Task: estimate the r²SCAN result for a V_O–2H complex near the interface of SiO$_{2}$ on the polar GaN faces (0.7 Å into amorphous SiO$_{2}$ from interface 1 (Ga face, (0001), of GaN)) (remark: one site in one model; not checked against measurements).
Answer: binding energy (positive if bound) relative to 2 separate atoms of interstitial H 3.9 Å into the amorphous SiO2 (Fermi level at the VBM of GaN) -3.11 eV, binding energy (positive if bound) relative to 2 separate atoms of interstitial H 3.9 Å into the amorphous SiO2 (Fermi level at mid-gap of GaN) -0.76 eV and binding energy (positive if bound) relative to 2 separate atoms of interstitial H 3.9 Å into the amorphous SiO2 (Fermi level at the CBM of GaN) 1.53 eV